First-principles data

C10H14BrN3O2 in Cc
functional: r2SCAN+rVV10
m$_{e}$* (DOS): 7.0 m_e
N$_{C}$ (300 K): 4.6e+20 cm^-3
energy separation to the next conduction band: 0.16 eV
m$_{h}$*: 4.4 m_e
hole DOS mass m$_{dh}$: 9.7 m_e
N$_{V}$ (300 K): 7.5e+20 cm^-3

Ti6Pd5Pt in Immm
functional: DFT-r2SCAN
remark: metallic, and in good metals electrons carry most of the heat
ratio of bulk modulus to shear modulus: 2.53
v$_{l}$: 5.37 km/s
shear-wave speed c$_{s}$: 2.73 km/s
average sound speed v$_{avg}$: 3.06 km/s
Debye temperature θ$_{D}$: 366 K
minimum lattice thermal conductivity: 0.97 W m-1 K-1

AlCu$_{4}$Ca in Cmmm, #65
functional: DFT-r2SCAN
free-carrier plasma energy without interband screening: 6.87 eV
minimum unscreened ħω_p over polarizations: 5.59 eV
ħω of the lowest plasmon: 12.04 eV
Q$_{LSP}$ (−ε′/ε″) at 633 nm: 1.9
percentage of solar radiation absorbed by an opaque slab: 23 %
T$_{vis}$ of a 10 nm film: 46 %

Cu$_{3}$LiBr$_{4}$ in I$\bar{4}$2m, #121
functional: DFT-r2SCAN
nearest-neighbour bond length d(Cu–Br): 2.45 angstrom
nearest-neighbour bond length d(Li–Br): 2.52 angstrom